Calculated properties

| crystal | symmetry | system | method | remark | formation energy with Fermi level in mid gap [eV] |
|---|---|---|---|---|---|
| Ba₄NaSb₃O₁₂ | Im3̄m | H at an interstitial site (Hᵢ), growth conditions giving the lowest defect formation energy | r2SCAN with HSE06 band edges | - | 0.03 |
| Sr2Bi2O2Se3 | C2/m | N on O's site, in the growth that favours it most | r2SCAN with HSE06 band edges | - | 3.01 |
| Al₆Sr₂O₁₁ | Pnnm | substitutional Er on the Sr site (Er_Sr), 4g (0.04, 0.15, 0), in the defect's most favourable growth limit | r2SCAN with HSE06 band edges | further charges may be stable | 0.34 |
| AlGa₇P₈ | F4̄3m | substitutional C on the P site (C_P), 16e position (0.38, 0.38, 0.38), grown under conditions most conducive to this defect | r2SCAN with HSE06 band edges | - | 1.15 |
| wurtzite-stannite HgCu₂GeS₄ | Pmn2₁ | Cu-on-Hg antisite (Cu_Hg), growth conditions giving the lowest defect formation energy | r2SCAN with HSE06 band edges | - | 0.32 |
| Bi12TiO20 | I23 | interstitial Bi, in the growth that favours it most | r2SCAN with HSE06 band edges | further charges may be stable | 2.06 |
| Y₆SeO₁₂ | R3̄ | substitutional Cl on the O site (Cl_O), 18f (0.04, 0.18, 0.89), at equilibrium with the competing phases the host would decompose into | r2SCAN with HSE06 band edges | - | 2.60 |
| tungsten(VI) oxide | P2₁/c | Co at an interstitial site (Coᵢ), growth conditions giving the lowest defect formation energy | r2SCAN with HSE06 band edges | further charges may be stable | -1.66 |
| NdPS | Pnma | Nd vacancy (V_Nd), Wyckoff position 4c at (0.02, 0.25, 0.15), growth conditions giving the defect its lowest formation energy | r2SCAN with HSE06 band edges | further charges may be stable | 2.79 |
| Al₁₀ZnO₁₆ | R3m | substitutional N on the O site (N_O), 9b site (0.15, 0.85, 0.27), under growth conditions most favorable to the defect | r2SCAN with HSE06 band edges | further charges may be stable | 1.54 |
| Zn2Si2AsP3 | C2 | P vacancy, site 2b at 0 0.74 0.5, in the growth that favours it most | r2SCAN with HSE06 band edges | - | 2.47 |
| orthorhombic Sb2Se3 | Pnma | H on Se's site, site 4c at 0.37 0.25 0.55, in the growth that favours it most | r2SCAN+rVV10 with HSE06 band edges | further charges may be stable | 1.55 |
| h-boron nitride | - | B-on-N antisite (B_N), growth conditions giving the lowest defect formation energy | r2SCAN+rVV10 with HSE06 band edges | - | 4.65 |
| chalcopyrite CuBSe₂ | - | substitutional N on the Se site (N_Se), growth conditions giving the lowest defect formation energy | r2SCAN with HSE06 band edges | - | 2.06 |
| SnSrSi₃O₉ | P6̄c2 | substitutional La on the Sr site (La_Sr), growth conditions giving the lowest defect formation energy | r2SCAN with HSE06 band edges | further charges may be stable | 0.03 |
| MoAl₂O₆ | P4₂/mnm | substitutional Ni on the Mo site (Ni_Mo), growth conditions giving the lowest defect formation energy | r2SCAN with HSE06 band edges | further charges may be stable | 3.93 |
| Mo₂Sr₅N₇ | P1̄ | substitutional Si on the N site (Si_N), 2i, frac. coords. 0.03 0.55 0.82, growth conditions minimizing the defect's E_form | r2SCAN with HSE06 band edges | - | 2.70 |
| C₂H₃ClCuN | Pnma | H vacancy (V_H), Wyckoff position 4c at (0.2, 0.25, 0.43), chemical potentials set by the host's decomposition phases | r2SCAN+rVV10 with HSE06 band edges | further charges may be stable; The perfect crystal gains by a distortion that a defect or a carrier set off in another calculation, so it is probably unstable at 0 K, and these numbers are for the undistorted form | -0.07 |
| Ga₄HgSb₄Te | R3m | substitutional C on the Sb site (C_Sb), under growth conditions most conducive to the defect, on the 3a site at (0, 0, 0.85) | r2SCAN+rVV10 with HSE06 band edges | - | 2.58 |
| V₂Te₂O₉ | P2₁/c | substitutional Cl on the O site (Cl_O), 4e position (0.19, 0.64, 0.95), grown under conditions most conducive to this defect | r2SCAN with HSE06 band edges | - | 0.85 |
| Ag₆SiO₈Se | I4₁/amd | Si vacancy (V_Si), chemical potentials set by the host's decomposition products | r2SCAN with HSE06 band edges | - | 3.78 |
| Sb2S3 | C2/m | S vacancy, site 4i at 0.43 0 0.66, in the growth that favours it most | r2SCAN+rVV10 with HSE06 band edges | - | 0.77 |
| Ga₂MgGeN₄ | I4̄2m | substitutional Sb on the Ge site (Sb_Ge), growth conditions giving the lowest defect formation energy | r2SCAN with HSE06 band edges | further charges may be stable | 1.92 |
| 1T-ZrSe2 | P-3m1 | interstitial Zr, in the growth that favours it most | r2SCAN+rVV10 with HSE06 band edges | further charges may be stable | -1.54 |